{"formula": "SrMg2PtGe (strontium magnesium platinum germanide)", "sg": "I4mm", "case": "(100) slab, 4.4 Å film", "xc": "HSE06 hybrid DFT", "remark": "doubtful", "electronic density of states near the Fermi level (within about 0.2 eV) [states/eV per atom]": 0.336}
{"formula": "Y2ZrCo2 intermetallic", "sg": "Immm", "case": "(100) slab, 7.5 Å film", "xc": "HSE06 hybrid DFT", "electronic density of states near the Fermi level (within about 0.2 eV) [states/eV per atom]": 0.776}
{"formula": "Mg2Sc3Ni2 intermetallic", "sg": "Cmmm", "case": "(110) slab, 7.2 Å film", "xc": "r2SCAN meta-GGA", "electronic density of states near the Fermi level (within about 0.2 eV) [states/eV per atom]": 0.998, "spin polarisation near the Fermi level [%]": 7.79, "max. atomic spin moment m_s [μ_B]": 0.503}
{"formula": "Zr3NbBi intermetallic", "sg": "C2/m", "xc": "OFR2", "electronic density of states near the Fermi level (within about 0.2 eV) [states/eV per atom]": 0.872}
{"formula": "MgMo2Si2 (magnesium molybdenum silicide)", "sg": "P4/mbm", "case": "(100) slab, 6.6 Å film", "xc": "TM", "electronic density of states near the Fermi level (within about 0.2 eV) [states/eV per atom]": 1.014}
{"formula": "Ir4Co intermetallic", "sg": "I4/m", "case": "(110) slab, 8.4 Å film", "xc": "DFT (PBEsol)", "electronic density of states near the Fermi level (within about 0.2 eV) [states/eV per atom]": 1.341, "spin polarisation near the Fermi level [%]": -21.33, "max. atomic spin moment m_s [μ_B]": 1.304}
{"formula": "PdCu5Zn6", "sg": "Cmmm", "case": "(010) surface, 17.2 Å film", "xc": "r2SCAN+D3(BJ)", "electronic density of states near the Fermi level (within about 0.2 eV) [states/eV per atom]": 0.298}
{"formula": "In2BiTe (indium bismuth telluride)", "sg": "Cmcm", "case": "(110) slab, 9.1 Å film", "xc": "r2SCAN meta-GGA", "electronic density of states near the Fermi level (within about 0.2 eV) [states/eV per atom]": 0.279}
{"formula": "HfNi2B2", "sg": "I4/mmm", "xc": "vdW-DF3-opt1", "electronic density of states near the Fermi level (within about 0.2 eV) [states/eV per atom]": 0.539}
{"formula": "Mg3Sc4Cu intermetallic", "sg": "P4/mmm", "xc": "r2SCAN+D3(BJ)", "electronic density of states near the Fermi level (within about 0.2 eV) [states/eV per atom]": 0.912}
{"formula": "AgCu2Zn3 intermetallic", "sg": "P4/mmm", "case": "(110) slab, 6.0 Å film", "xc": "N12", "remark": "doubtful", "electronic density of states near the Fermi level (within about 0.2 eV) [states/eV per atom]": 0.322}
{"formula": "FeCo3Ge", "sg": "Cmcm", "xc": "optB88-vdW", "electronic density of states near the Fermi level (within about 0.2 eV) [states/eV per atom]": 0.821, "spin polarisation near the Fermi level [%]": -45.35, "max. atomic spin moment m_s [μ_B]": 2.778}